Calculated properties

| Compound | Symmetry | System | Method | Result |
|---|---|---|---|---|
| Hf3V2Ge3 | P63/mcm | Mo on the Hf site, 1 out of 12 | HSE12s | electronic DOS in a window of about ±0.4 eV centered on the Fermi energy 0.391 states/eV per atom |
| Sc2PtSn | P4/mmm | (110)-oriented surface, 4.6 Å thick layer | r²SCAN | average nearest-neighbour interatomic distance 2.766 Å; film thickness t from the outermost nuclear positions 2.663 Å; shortest nearest-neighbor distance 2.646 Å |
| SrBiO3 | R-3 | (11-20)-oriented surface, 12.2 Å thick layer | rVV10 | calculated band-gap energy 1.34 eV |
| TaFe2Pt | I-4m2 | - | PBEsol | electronic DOS in a window of about ±0.2 eV centered on the Fermi energy 0.828 states/eV per atom; average Fermi velocity 2.984 10⁵ m/s; spin polarization near EF -49.78 %; Voigt–Reuss–Hill shear modulus 78.42 GPa; aggregate Young's modulus Y (VRH) 211.8 GPa; elastic stiffness c11 282.2 GPa |